Cd3 Hg1 Te6 Zn2 (P3m1, no. 156) by Stillinger-Weber (force field) (remark: without LO-TO splitting) => highest phonon wavenumber at q = 0 (without LO–TO splitting) 263 cm⁻¹
HfNiBi (F-43m), -1.5% biaxial strain in the (110) plane by mBEEF => D(E) averaged from about 0.2 eV below to about 0.2 eV above EF 0.544 states/eV per atom, mean Fermi speed 5.066 10⁵ m/s, ΔE vs. the undeformed cell 4.719 meV per atom, average in-plane normal stress (+ tensile, − compressive) -2.608 GPa